When the point defect Mn_B in c-boron nitride (charge -1, spin 5/2, about Td symmetry, nucleus: B with 4 N at 1.56 to 1.57 Å, 4.44 Å from the atom with the most spin, mean of 12 alike) is calculated with r2SCAN on HSE06 geometries (remark: in a test radical the isotropic part was over 25% off the all-electron value), the isotropic ¹¹B hyperfine coupling a is -0.03 MHz and the axial ¹¹B hyperfine coupling b (A∥ = a + 2b) is 0.28 MHz.